We ran Boltzmann equation in r2SCAN on AlGaLa2O6 (space group P21/c) (temperature: 400) and found that its mean lattice thermal conductivity at 400 K by the Boltzmann equation in r2SCAN is 3.97 W/(m K), its lattice thermal conductivity in its worst direction at 400 K by the Boltzmann equation in r2SCAN is 3.58 W/(m K), its ratio of the best direction's lattice thermal conductivity to the worst's at 400 K by the Boltzmann equation in r2SCAN is 1.26, its mean width of the phonons, as a share of their frequency, at 400 K by the Boltzmann equation in r2SCAN is 3.84 % and its share of the lattice thermal conductivity that is tunnelling between modes at 400 K by the Boltzmann equation in r2SCAN is 23.15 %.